Calculated properties

crystal, space group, case, lab value, functional, remark, result
rutile titanium dioxide, -, "(001) face, film thickness 7.4 Å", "TiO2 (rutile, P42/mnm): mean surface energy = 2.2 J/m² (anhydrous surface)", rigid-ion Morse (force field), -, surface energy per unit area 2.3 J/m²
ordered Sn0.5Ge0.5, "P-3m1, #164", -, -, PBE, doubtful: it includes the strain energy of another functional's geometry, heat of formation 0.1 eV per atom
Ba2NaOsO6, "Fm-3m, #225", -, -, r²SCAN, doubtful, electronic DOS in a window of about ±0.4 eV centered on the Fermi energy 0.335 states/eV per atom; spin polarization near EF 81.88 %
La8O4SeS7, "P1, #1", -, -, PBEsol, doubtful, harmonic mean of the directional hole effective masses 0.867 m0